Q: What does vdW-DF2 give for the neutral Va_Al defect (site 1 of 2) in MnCo5Al4 (space group P4/mmm) (40-atom simulation cell)?
A: The density of states within about 0.4 eV of the Fermi level is 0.612 states/eV per atom, the spin polarisation near the Fermi level is 25.79 %, the net spin moment of the cell is 17.07 μB and the largest spin moment on one atom is 2.962 μB.

Q: What does HSE06 give for the neutral Va_Tl defect in CsLiTlBi (space group R3m) (relative to the pure elements, supercell of 32 atoms) (remark: doubtful: it includes the strain energy of another functional's geometry)?
A: The formation energy is 0.87 eV.

Task: estimate the r2SCAN result for Hf2Ni4ZnGa (space group P-3m1).
Answer: volume 14.1 Å³/atom

Task: estimate the TM result for an AgMnO2(010) slab (space group C2/m) (8.6-Å-thick slab) (remark: not the ground state).
Answer: net magnetic moment 1.00 μB/atom

Q: What does PBEsol give for a neutral Se-on-Pb antisite (site 4 of 4) in Pb7S4Se3 (space group C2/m) (42-atom cell, from the pure elements)?
A: The formation energy is 2.32 eV.

Q: What does r2SCAN+D3(BJ) give for Ca substituting for Sc in 2H-ScCuO2 (space group P63/mmc) (1 in 8)?
A: The calculated widest gap near the Fermi level is 2.525 eV and the calculated gap between filled and empty levels is 0.000 eV.
Experiment gives undoped ScCuO2 (phase not stated) an optical gap of 3.3 eV.

Q: What does HSEsol+SOC give for the (110) surface of BaCu4P2 (space group C2/m) (7.6 Å film)?
A: The calculated band gap is 0.00 eV.

Task: estimate the SOGGA11 result for a neutral Ge vacancy in Sr4Zn3Ge (space group Pmm2) (32-atom cell, from the pure elements) (remark: doubtful: it includes the strain energy of another functional's geometry).
Answer: formation energy 1.87 eV

Q: What does LDA give for NbO2 (space group Pnma) (remark: doubtful: it includes the strain energy of another functional's geometry)?
A: The formation energy is -2.83 eV/atom.
Experimentally, NbO2 (I41/a) has a formation enthalpy of -796.2 kJ/mol (298 K).

Task: estimate the r2SCAN result for the neutral Va_In defect in PdIn2 (space group I4/mcm) (24-atom simulation cell).
Answer: mean outward shift of the defect site's first shell of neighbours -0.026 Å and largest shift of a host atom 0.249 Å

Q: What does HSE06+D3 give for a 2D sheet of ScTaS4 (space group P2/m) (3 ML)?
A: The ionization energy is 6.63 eV.

Task: estimate the r2SCAN result for Ti2NbMn3 (space group P4/mmm) (remark: doubtful).
Answer: density of states within about 0.4 eV of the Fermi level 0.688 states/eV per atom, spin polarisation near the Fermi level -49.54 % and largest spin moment on one atom 2.912 μB

Task: estimate the r2SCAN-L result for AgTeF6 (space group Fm-3m).
Answer: density of states within about 0.4 eV of the Fermi level 0.176 states/eV per atom

Q: What does HSE06 give for a ZrTi2C3(110) slab (space group I4/mmm) (8.9-Å-thick slab) (remark: doubtful: it includes the strain energy of another functional's geometry)?
A: The surface energy is 1.63 J/m2.

Task: estimate the PBEsol result for the neutral Va_Sc defect in ScPd5Si (space group P4/mmm) (28-atom simulation cell).
Answer: density of states within about 0.4 eV of the Fermi level 0.447 states/eV per atom

Q: What does PBEsol give for Nb3V3GeSi2 (space group P-62m)?
A: The density of states within about 0.4 eV of the Fermi level is 0.800 states/eV per atom, the spin polarisation near the Fermi level is -11.01 % and the largest spin moment on one atom is 0.804 μB.

Q: What does PBEsol give for a TiMo(100) slab (space group Pmmn) (4.4-Å-thick slab)?
A: The density of states within about 0.2 eV of the Fermi level is 1.500 states/eV per atom.

Task: estimate the PBEsol result for the neutral Va_Ga defect (11-fold site) in YZnGa5 (space group P4/mmm) (relative to the pure elements, supercell of 28 atoms).
Answer: formation energy 0.53 eV

Task: estimate the HSE06 result for ScGa3Al2N6 (space group P2).
Answer: onset of strong absorption (10 per μm) 4.571 eV, reflectance at 589 nm 14.94 %, refractive index at 589 nm 2.260, extinction coefficient at 589 nm 0.000, refractive index at 193 nm 3.142 and extinction coefficient at 193 nm 0.914

Task: estimate the MEAM (force field) result for a Pt3Cu2(0001) slab (space group R-3m) (10.8-Å-thick slab).
Answer: surface energy 1.23 J/m2

Q: What does BLYP give for V substituting for La in La2BiO2 (space group I4/mmm) (1 in 10) (remark: doubtful: it includes the strain energy of another functional's geometry)?
A: The substitution energy is 4.28 eV.

Q: What does HISS give for an ordered Sn0.8Ge0.2Se(100) slab (space group I4) (13.9-Å-thick slab)?
A: The calculated smallest direct gap is 0.723 eV.

Q: What does MEAM (force field) give for a Co3Cu4(100) slab (space group I4mm) (5.0-Å-thick slab) (remark: doubtful: the cells may differ in a second way, such as a distortion that only some of them made, so their differences needn't come from the stated change)?
A: The surface energy is 1.54 J/m2.

Q: What does PET-OMat-S (machine-learned potential) give for HgZn2Te3 (space group P3m1)?
A: The elastic constant C44 is 16.35 GPa, the Poisson's ratio (Hill average) is 0.299, the longitudinal speed of sound in a polycrystal is 3.177 km/s, the transverse speed of sound in a polycrystal is 1.702 km/s and the elastic Debye temperature is 178.4 K.